First-principles data

hydroxylated (101) face of α-cristobalite SiO₂ with 4.9 OH nm⁻² present as single silanols, band of the O-H stretch of weakly hydrogen-bonded OH bonded to Si (the 2nd highest in wavenumber of 3 such; one mode per cell) at the reacting site after the step O-H* + HfI4 → O-HfI3* + HI, 1.6 nm² cell by r²SCAN+rVV10 (remark: such values missed their lab check in r2SCAN+rVV10; the product may have lower forms; rough for a hydrogen-bonded group) -> anharmonic wavenumber estimated from a Morse potential 3511 cm-1
a-HfO₂ surface at a coverage of 6.7 OH/nm², band of the O-H stretch of hydrogen-bonded OH bonded to Hf (one mode per cell) at the reacting site before the step O-H* + HfCl4 → O-HfCl3* + HCl, 1.2 nm² cell by r²SCAN+rVV10 (remark: such values missed their lab check in r2SCAN+rVV10; one small patch, and a learned potential made the glass; rough for a hydrogen-bonded group) -> anharmonic wavenumber estimated from a Morse potential 3440 cm-1